Formula	System	Functional	Remark	Result
vacuum-separated ZrO$_{2}$ (001) slab containing 6 cation planes and constructed from the tetragonal structure (space group P42/nmc)	orientation given for a 3.6 × 3.6 × 5.2 Å bulk cell, excess oxygen bound as peroxide, 2 O per 26 Å² cell on each surface	r2SCAN+rVV10	not checked against measurements	change from the bulk in the spacing between cation layers 1 and 2 (counted from the surface, mean of both faces) -1.7 %; change from the bulk in the spacing between cation layers 2 and 3 (counted from the surface, mean of both faces) 0.1 %; change from the bulk in the spacing between cation layers 3 and 4 (counted from the surface, mean of both faces) 0.0 %
a free-standing (100) film of 5 cation layers cut from tetragonal (P42/nmc) Hf0.5Zr0.5O2	indexed on a 3.6 × 3.6 × 5.2 Å cell, Hf and Zr in alternate planes, bare	r2SCAN+rVV10	this method missed its lab check	change from the bulk in the spacing between cation layers 1 and 2 (counted from the surface, mean of both faces) -24.6 %; change from the bulk in the spacing between cation layers 2 and 3 (counted from the surface, mean of both faces) 11.9 %
a free-standing (011) film of 6 cation layers cut from polar orthorhombic (Pca21) HfO2	polar axis c, with 1 × (OH⁻ added on the positive face and H⁺ added on the negative face) per 37 Å² cell	r2SCAN+rVV10	not checked against measurements	change from the bulk in the spacing between cation layers 1 and 2 (counted from the polarization's positive face) -22.4 %; change from the bulk in the spacing between cation layers 2 and 3 (counted from the polarization's positive face) 11.4 %; change from the bulk in the spacing between cation layers 3 and 4 (counted from the polarization's positive face) -3.9 %; change from the bulk in the spacing between cation layers 4 and 5 (counted from the polarization's positive face) 6.0 %; change from the bulk in the spacing between cation layers 5 and 6 (counted from the polarization's positive face) -10.4 %